Ru + Bi system (two neutral atoms in free space), lowest electronic state found, relative to the separate atoms by scalar-relativistic LDA (remark: not checked against measurements) => two-body interaction energy at 0.9 Å separation 483.0 eV, two-body interaction energy at 1 Å separation 306.6 eV, two-body interaction energy at 1.1 Å separation 198.4 eV
elementary step TiCl4* + H* ⟶ TiCl3* + HCl* on Al-terminated γ-phase TiAl(110) by harmonic transition-state theory on optB88-vdW//rev-vdW-DF2 (remark: the same calculation in rev-vdW-DF2 missed its lab check on barriers) => log₁₀(k1/s⁻¹), forward step, per site with θ = 1 for each adsorbed reactant, T = 200 °C -9.8, log₁₀(k1/s⁻¹), forward step, per site with θ = 1 for each adsorbed reactant, T = 300 °C -5.5, log₁₀(k1/s⁻¹), forward step, per site with θ = 1 for each adsorbed reactant, T = 400 °C -2.6, log10 of the backward rate constant in site⁻¹ s⁻¹ at 300 °C and unit coverages 11.0
Ti-doped Σ11(113)[1-10] symmetric tilt grain boundary in bcc Mo, substituting for Mo, 3.04 solute atoms per nm² by LAK + Landauer transport (remark: the same calculation in r2SCAN missed its lab check on pure metals' clean boundaries; may not be converged) => ΔγGB (specific resistance change from the clean GB) -0.040 fΩ m², resistance–area product (RA) 0.870 fΩ m², mean reflection coefficient for electrons 50.6 %, Landauer conductance per unit area 0.5814 ×10¹⁵ S/m²
β-Ga2O3 (space group C2/m), Sn on Ga's site, octahedral Ga site, charge +1 by DFT-PBEsol => Sn–O interatomic distance (3 closest O neighbours) 2.03 angstrom, longitudinal force constant ΦL(Sn–O) for the 3 O atoms nearest to Sn 10.4 eV/Å², 4th shortest Sn–O interatomic distance 2.08 angstrom, spring constant along the line from tin to the 4th closest oxygen atom 7.6 eV/Å², distance from Sn to each of its 5th through 6th closest O neighbors 2.11 angstrom, Sn–O stretching force constant for the 5th to 6th nearest O atoms 6.0 eV/Å²
amorphous In-Ga-Zn oxide (In:Ga:Zn = 1:3:2), O atom (bonded to 1 In, 1 Ga and 1 Zn; 3.76 Å from the defect) at an O vacancy holding one H (charge +1; as H on metal; the missing O was bonded to 2 In, 1 Ga and 1 Zn; nearest metals In at 2.1 Å, In at 2.2 Å, Ga at 2.2 Å, Zn at 2.6 Å and Zn at 3.6 Å) by LAK on r2SCAN geometries (remark: such values missed their lab check; a learned potential made the glass) => ¹⁷O QCC (C_Q) 4.83 MHz
amorphous In-Ga-Zn oxide (In:Ga:Zn = 1:3:6), Zn atom (neighbours O at 1.85, 1.88 and 1.91 Å; nearest metal Zn at 3.04 Å; 2.62 Å from the defect) at an O vacancy (charge +2; the missing O was bonded to 1 Ga and 3 Zn; nearest metals Ga at 2.1 Å, Zn at 2.4 Å, Zn at 2.4 Å, Zn at 2.6 Å and Zn at 2.9 Å) by r2SCAN ΔSCF (remark: not checked against measurements; a learned potential made the glass; includes a lasting rearrangement of the glass; without the cell's charged background, about 0.2 eV higher per unit of positive charge) => Zn 2p binding energy relative to the average for zinc in the defect-free film 0.45 eV
HfO2/SiO2 on Si(001) (model 2), O atom (bonded to 3 Hf at 2.00 to 2.13 Å; 4.0 Å into the amorphous HfO2 from the SiO2/HfO2 interface nearest the channel's upper face) in a stack by hybrid DFT (HSE06) (remark: one small model of the interface) => ground-state IAO charge of O -0.77 e
wurtzite GaN with Gd on 8.33% of the cation sites, (0001) film at +3% biaxial strain, one quasi-random Ga44Gd4N48 cell by DFT (r2SCAN) (remark: not checked against measurements) => kt² 5.8 %
InGaZnO4 in a low-density amorphous state at 5.53 g/cm³, O atom (bonded to 1 In and 3 Zn; 2.46 Å from the defect) at an O vacancy (charge +2; the missing O was bonded to 2 Ga and 3 Zn; nearest metals Zn at 2.1 Å, Ga at 2.2 Å, Zn at 2.4 Å, Zn at 2.4 Å and Ga at 2.8 Å) by HSE06 on r2SCAN geometries (remark: such values missed their lab check; a learned potential made the glass; includes a lasting rearrangement of the glass) => ¹⁷O QCC (C_Q) 2.62 MHz
aqueous [CoCl3(OH)]²⁻ ion, tetrahedral, quartet by ωB97M-V/SMD//B3LYP-D4 with no outer waters => ε_HOMO -8.853 eV, LUMO energy level (E_LUMO, potentially a diffuse state) 0.923 eV, ΔG_solv (implicit solvent) -758.3 kJ mol⁻¹, electric dipole moment μ (centre-of-mass origin) 2.06 D
rutile TiO2, Cu_i by DFT (r2SCAN) (remark: this charge state isn't settled) => distance between Cu and its nearest neighbor O in the +3 charge state 1.86 angstrom
Σ15 (5-12)[11-2] symmetric tilt grain boundary in diamond-cubic Ge by DFT-PBEsol (remark: not checked against measurements; may depend on the cell's size) => σGB (grain boundary energy) 0.585 J m⁻²
Br atom loss from gaseous CF2Br2 to form CF2Br by PBE0-D3(BJ)//ωB97X-D3(BJ) (remark: not checked against measurements) => bond cleavage energy at 0 K 2.66 eV
CF3 on the (101) face of low-cristobalite SiO2 bearing 4.9 single silanol groups per nm², coverage 0.61 per nm², intact by HSE06-D3//r2SCAN+rVV10 (remark: the same calculation in r2SCAN+rVV10 missed its lab check; at best metastable, as a reacted form is lower in r2SCAN+rVV10) => adsorbate binding energy Eb (more negative = stronger binding) -0.20 eV
zinc blende Ge0.5Si0.5 (space group F-43m), F_i by hybrid DFT (HSE06) => distance between F and its nearest neighbor Si in the +1 charge state 1.70 angstrom, distance between F and its nearest neighbor Si in the -1 charge state 1.89 angstrom
Si2N2O glass, one He atom by r2SCAN+rVV10 (remark: not checked against measurements; a learned potential made the glass) => solution energy E_sol at the lowest-energy site (gas-phase reference, negative = bound, median over 5 simulation cells) 0.01 eV, ZPE-corrected solution energy at the most stable site (relative to the free gas, negative if bound, median of 5 cells) 0.03 eV